* orthorhombic CaIr2B2 (space group #70), (010) facet, 4.6 Å slab: rMS-RPBEl E_vac − E_F 4.12 eV
* tetragonal Zr2Sn (space group #140): r²SCAN lattice constant a 6.939 angstrom, c 5.710 angstrom
* Mg4SnSb (space group P4/mmm), (101) surface, 11.8 Å film: BEEF-vdW (remark: doubtful) DOS within ~0.2 eV of E_F 0.514 states/eV per atom
* orthorhombic ZnP2 (space group #33): HSE06 calculated largest energy gap near the Fermi level 2.178 eV, calculated E_LUMO − E_HOMO 2.178 eV [experiment: ZnP2 (β, monoclinic): band gap 1.6 eV (single crystal, exciton series limit, exciton absorption series)]
* trigonal NbVI6 (space group #162), neutral Ar interstitial, supercell of 24 atoms: TASK total magnetization of the cell 6 Bohr magnetons, maximum local spin moment 2.663 Bohr magnetons
* tetragonal Y2Pt3AlGe4 (space group #115), Pb-for-Ge substitution (site 3 of 3), site fraction 1/16: r²SCAN lattice constant a 4.108 angstrom, c 11.08 angstrom, mean distance between the dopant and its 5 nearest neighbours 2.782 angstrom, ΔV/V (per-atom volumes) 2.201 %
* CoSe2, film with its surfaces parallel to the (100) planes, approximately 9 Å thick, with S on the outermost Se sites: rMS-RPBEl E_vac − E_F 5.17 eV
* In4AlP3Sb2 (space group I-4m2), (100) surface, 4.3 Å film: r2SCAN+D3(BJ)-ATM calculated bandgap energy 1.19 eV
* Ga8TeSe4S3 (space group P3m1), neutral Ga-on-Se antisite (site 2 of 4), 48-atom cell: mBEEF (remark: doubtful: the moment doesn't fit the electron count, so bands are partly filled on this k-mesh) total magnetization of the cell 0.889 Bohr magnetons, maximum local spin moment 0.163 Bohr magnetons
* Sr3Ag11 (space group C2/m), K substituting for Sr (16-fold site), 1 in 6: GGA-PBEsol DOS within ~0.4 eV of E_F 0.332 states/eV per atom
* rhombohedral Co3TeO6 (space group #146), Sr-for-Co substitution (site 3 of 3), site fraction 1/12: GAM (remark: not the ground state) DOS within ~0.4 eV of E_F 0.731 states/eV per atom, spin polarisation of the electronic states near the Fermi level -98.34 %, total magnetization of the cell 33.02 Bohr magnetons, maximum local spin moment 2.626 Bohr magnetons
* ZrCoSi (space group Pnma), (010) surface, 5.7 Å film: SG4 E_vac − E_F 4.14 eV
* tetragonal La5GaSe4 (space group #87): vdW-DF (remark: doubtful: it includes the strain energy of another functional's geometry) heat of formation -1.76 eV per atom
* monoclinic RbSc5Te7Se (space group #8): LDA (remark: doubtful) electron effective mass m* 0.51 m_e
* rhombohedral Ba8AuAg3 (space group #166), neutral missing Ba atom (next to 2 Ag and 1 Au), supercell of 24 atoms: AM05 DOS within ~0.4 eV of E_F 0.693 states/eV per atom
* RuCo7Si8 (space group R3), neutral Co vacancy (site 2 of 3), 32-atom cell: r²SCAN DOS within ~0.4 eV of E_F 0.443 states/eV per atom
* orthorhombic In7AlP2As6 (space group #25), N-for-P substitution (next to 4 In), site fraction 1/4: PET-MAD-S 1.6+D3(BJ) (machine-learned potential) substitution energy 1.12 eV
* Ga4TeSeS2, sheet: GLLB-SC m_h* (harmonic average over directions) 0.235 m_e
* orthorhombic Zr2Ti3C5 (space group #71), (001) facet, 7.9 Å slab: r²SCAN DOS within ~0.2 eV of E_F 0.294 states/eV per atom
* tetragonal MgPt8 (space group #139): rev-vdW-DF2 DOS within ~0.2 eV of E_F 0.951 states/eV per atom
* Ti6Ru5Ir (space group Immm): MACE-MPA-0 (machine-learned potential) (remark: without LO-TO splitting) highest optical phonon frequency at Γ 310 cm⁻¹
* rhombohedral ScVO3 (space group #148): HSE06 (remark: doubtful: it includes the strain energy of another functional's geometry) heat of formation -3.23 eV per atom
* orthorhombic Mo3ReS4Se4 (space group #44), neutral missing Mo atom (next to 3 S and 3 Se), supercell of 24 atoms: r2SCAN+rVV10 DOS within ~0.4 eV of E_F 0.407 states/eV per atom
* tetragonal Sr4Mg5La (space group #123): r²SCAN heat of formation -0.06 eV per atom